First-principles data

Calculations on MnCo2Al4 in R-3m with r²SCAN yield an interband ε2 (0.5 eV) of 25, an interband ε2 (0.75 eV) of 27, an interband ε2 (1 eV) of 23, an interband ε2 (1.25 eV) of 29, an interband ε2 (1.5 eV) of 23 and an interband ε2 (2 eV) of 16.